formula & symmetry & case & theory & remark & energy of the cheapest swap of two unlike atoms [eV] \\
\hline
orthorhombic ScMnP & Pnma, orthorhombic & elements: metals & DFT-r2SCAN & - & 2.04 \\
orthorhombic PtGa & Pnma, orthorhombic & elements: metals & DFT-r2SCAN & - & 2.81 \\
hexagonal KAuTe & P6$_3$/mmc, hexagonal & elements: metals & DFT-r2SCAN & another defect is cheaper & 2.23 \\
cubic Sc$_2$OsSi & F$\bar{4}$3m, cubic & elements: metals & r2SCAN+rVV10 & - & -0.31 \\
tetragonal AgCd$_2$GaO$_4$ & I$\bar{4}$2m, tetragonal & - & DFT-r2SCAN & - & 0.49 \\
KTaSe2 & P63/mmc & elements: metals & r2SCAN+rVV10 & - & 6.81 \\
Fe7Ni8Ge8 & F-43m & elements: metals & DFT-r2SCAN & - & 1.20 \\
Ba5Mg19Ge12 & P-62m & elements: metals & DFT-r2SCAN & - & 1.74 \\
tetragonal Mn$_2$RuSn & I$\bar{4}$m2, tetragonal & - & DFT-r2SCAN & - & 1.14 \\
orthorhombic ThRu$_2$P$_2$ & Pnma, orthorhombic & elements: metals & DFT-r2SCAN & another defect is cheaper & 6.78 \\
TmCo2Si2 & No. 139 & elements: metals & DFT-r2SCAN & - & 2.84 \\
hexagonal KCuPtS$_3$ & P6$_3$/mcm, hexagonal & - & DFT-r2SCAN & - & 2.43 \\